{"formula": "underdense amorphous InGaZnO4 of density 5.53 g/cm³", "case": "In atom (bonded to 5 O; to 6 O without the defect; 2.62 Å from the defect) at an O vacancy (charge +2; the missing O was bonded to 2 In and 2 Ga; nearest metals In at 2.3 Å, Ga at 2.5 Å, In at 2.6 Å, Ga at 3.0 Å and Ga at 3.3 Å)", "xc": "r2SCAN", "remark": "such values missed their lab check, which had only other elements; a learned potential made the glass", "¹¹⁵In C_Q [MHz]": 144, "η (EFG)": 0.36}